Calculated properties

Calculations on randomly placed F atoms on Ru sites in RuAl (Pm-3m) (2.8 per 100 lattice sites, or 6% of the Ru sites) with DFT-PBEsol (remark: many defects may have changed form on relaxing) yield a shortest distance from F to the nearest F of 2.30 Å, a shortest distance from F to the nearest Ru of 2.33 Å, a shortest distance from F to the nearest Al of 1.90 Å, a shortest distance from Ru to the nearest Ru of 2.84 Å, a shortest distance from Ru to the nearest Al of 2.50 Å and a shortest distance from Al to the nearest Al of 2.79 Å.